At the transition-state theory on RPBE//r2SCAN+rVV10 level, the etch step (*O)HfF3 + HF(g) → *OH + HfF4(g) (HF breaking the last Hf-O back bond; once the site has reacted with 2 HF; Hf in place of the reacting Si atom; the site also has a dative bond to *OH) on (101)-oriented α-cristobalite SiO₂ with 4.9 single surface silanol groups per square nanometer (supercell cross-section 1.63 nm²) (remark: r2SCAN+rVV10 missed its lab check on barriers; the products lie above the transition state; the reference surface relaxed to a lower form) shows a base-10 logarithm of the reaction rate in s⁻¹ per unoccupied site, starting from the gaseous reactant at 1 Torr and 250 °C of -2.7, a base-10 logarithm of the reaction rate in s⁻¹ per unoccupied site, starting from the gaseous reactant at 1 Torr and 600 °C of -1.0, a log10 of the rate constant in s⁻¹ for reaction from the adsorbed state at 25 °C of -2.4, a log10 of the rate constant in s⁻¹ for reaction from the adsorbed state at 250 °C of 3.6 and a log10 of the rate constant in s⁻¹ for reaction from the adsorbed state at 600 °C of 6.7.
According to transition-state theory on r2SCAN+rVV10, the etch step (*Si)3SiH + NH3(g) → (*Si)2SiH(NH2) + *SiH (NH3 breaking the Si-Si back bond) on H-terminated Si(111) with one H per top-layer Si atom (1.15 nm^2 surface supercell) (remark: this method missed its lab check on barriers) has a log10 of the rate per vacant site in s⁻¹ for barrier crossing from the gas phase, 1 Torr and 25 °C of -24.7, a log10 of the rate per vacant site in s⁻¹ for barrier crossing from the gas phase, 1 Torr and 250 °C of -13.1, a log10 of the rate per vacant site in s⁻¹ for barrier crossing from the gas phase, 1 Torr and 600 °C of -6.7 and a log10 of the rate constant (s⁻¹) from the adsorbed state at 25 °C of -17.7.